Calculations on rhombohedral Ag2 As2 Ca1 Li2 in R-3m, rhombohedral with r2SCAN meta-GGA yield a lattice parameter a of 4.447 Å, a lattice parameter c of 23.05 Å, a density ρ of 5.294 g/cm3, a ⟨dNN⟩ of 2.687 Å and a minimum nearest-neighbour distance of 2.601 Å.